CCSD(T)//ωB97X-D3(BJ) run on dissociative electron ionisation of an isolated SiH(NCO) molecule into SiH⁺, neutral NCO and 2 outgoing electrons (remark: not checked against measurements) finished: thermochemical threshold E_th(0 K) = 12.61 eV
r2SCAN+rVV10 on rescaled PBEsol geometries run on Co (space group P6₃/mmc, #194), decohesion at a (0001) layer of vanadium atoms substituting for cobalt, V coverage 4.78 atoms nm⁻² or 1 per 4 primitive 1×1 cells, no net cell charge, cleavage through a 1.98 Å interlayer gap (remark: not checked against measurements) finished: change in work of separation per V solute atom vs. the undoped crystal, without surface relaxation = -0.01 eV, peak tensile stress in unrelaxed cleavage, approximated by the stress at PBEsol's peak-stress opening = 35.7 GPa, relative change in peak traction with respect to the pure crystal, estimated at the PBEsol peak opening = -3.2 %
DFT (r2SCAN) run on c-Si, S_Si–Hᵢ pair, N↑ − N↓ equivalent to 0 μB at q = +1 and 1 μB at q = 0 (remark: depends on the cell's size; such values missed their lab check) finished: reorganization energy in charge state +1, from the optimized geometry of charge state 0 = 0.02 eV, Huang–Rhys factor in charge state +1, starting from the geometry of charge state 0 = 0.82, effective vibrational quantum ħΩ at charge +1 along the generalized coordinate Q between charge states +1 and 0 = 29 meV, reorganization energy in charge state 0, from the optimized geometry of charge state +1 = 0.02 eV, Huang–Rhys factor in charge state 0, starting from the geometry of charge state +1 = 0.76, effective vibrational quantum ħΩ at charge 0 along the generalized coordinate Q between charge states +1 and 0 = 27 meV
hybrid DFT (HSE06) run on monoclinic HfO2 (space group P21/c), Si on Hf's site next to a vacancy of O, charge +1, spin 1/2, on the O site with 3 Hf at a mean 2.08 Å, about C1 symmetry, nucleus: O with 4 Hf at 2.11 to 2.30 Å, 2.11 Å from the atom with the most spin (remark: this charge is never the stable one) finished: principal component of A(¹⁷O) with the smallest absolute value = -10.1 MHz, oxygen-17 hyperfine interaction tensor eigenvalue with the middle absolute value = -10.3 MHz, ¹⁷O A-tensor eigenvalue of largest magnitude = -15.6 MHz, core spin-polarisation contribution to A_iso(¹⁷O) = 1.11 MHz
ωB97M-V//ωB97X-D3(BJ) run on gas-phase dissociation Ru(allyl)(CO) → Ru(allyl) + CO (remark: not checked against measurements) finished: bond dissociation energy (BDE) at 0 K = 1.97 eV
harmonic transition-state theory on r2SCAN+rVV10//rev-vdW-DF2 run on dissociation of adsorbed Al(CH₃)₂BrCl into adsorbed Al(CH₃)₂Cl and Br on the Al/Sc-terminated Al₃Sc(111) surface (remark: the same calculation in rev-vdW-DF2 missed its lab check on barriers) finished: log10 k_fwd (s⁻¹) at 200 °C = 11.5, log10 k_fwd (s⁻¹) at 300 °C = 11.7, log10 k_fwd (s⁻¹) at 400 °C = 11.8, log10 of the backward rate constant in site⁻¹ s⁻¹ at 300 °C and unit coverages = 8.0
a collision-limit estimate on ωB97M-V//PBE0-D3(BJ) run on gas-phase reaction AsMe2(SiH3) → AsMe2 + SiH3 (remark: not checked against measurements) finished: log10 of the upper-bound first-order rate constant (s⁻¹) in the high-pressure limit at 200 °C = -10.9, log10 of the upper-bound first-order rate constant (s⁻¹) in the high-pressure limit at 300 °C = -5.8, log10 of the upper-bound first-order rate constant (s⁻¹) in the high-pressure limit at 400 °C = -2.3
r2SCAN-D4//PBE0-D3(BJ) run on gas-phase reaction HfMeCl3 → HfMeCl2 + Cl (remark: not checked against measurements) finished: bond dissociation enthalpy, ΔH_298 = 523.5 kJ mol⁻¹
r2SCAN+rVV10 run on nitrogen substituted on the oxygen site at the 180° domain wall on (010) in ferroelectric Pca2_1 HfO₂, 3-coordinate O site, defect at (0.25, 0.75, 0.25) of the nonpolar prototype cell, charge state -1, one per 53 Å² of a wall that preserves the tetragonal pattern and polar-layer registry and moves with each O staying in its cation tetrahedron (remark: not checked against measurements; uncorrected for its images' field, which can attract the wall) finished: overall energy barrier for the domain wall to pass the defect, easier direction = 0.406 eV, overall barrier to wall passage through the defect, higher-barrier direction = 0.407 eV
DFT-LDA run on monolayer Ga₂Se₃ in the α-In₂Se₃ structure, ε_xx = ε_yy = -1%, uniform P → −P switching in a fixed cell (remark: not checked against measurements; the gap closes away from the polar form, so it's sensitive to the k-mesh) finished: switching barrier = 99.81 meV per 5-atom cell
PBEsol ΔSCF on r2SCAN+rVV10 geometries run on clean (-111) face of ZrO₂ in the monoclinic phase, Cl atom (in Cl3Hf; bonded to Hf, and to Zr of the surface; Cl-Hf 2.52 Å, Cl-surface Zr 2.73 Å) of the adsorbed product of the step HfCl4 → HfCl3* + Cl*, adsorbed at a surface density of 0.75 × 10¹⁴ per cm² (remark: not checked against measurements; the product may have lower forms) finished: Cl 2p3/2 binding energy minus that of Cl bonded to Hf in gaseous HfCl₄ = -2.36 eV
r2SCAN+rVV10//rev-vdW-DF2 run on H₂* on Br-precovered Mo(110), 6.2 Br nm⁻², 1.12 nm² of surface per periodic cell (remark: the same calculation in rev-vdW-DF2 missed its lab check on clean surfaces) finished: chemisorption or physisorption energy (negative if bound) = -0.41 eV